Simulation summary

* OsAl (Pm-3m, no. 221), point defect Cl_{i}: LAK + defect scattering theory (remark: not checked against measurements; spin-orbit coupling would change it) residual resistivity in the dilute limit 5.62 μΩ cm per at.%
* Rh (Fm-3m, no. 225), point defect Pd_{Rh}: LAK + defect scattering theory residual resistivity in the dilute limit 0.731 μΩ cm per at.%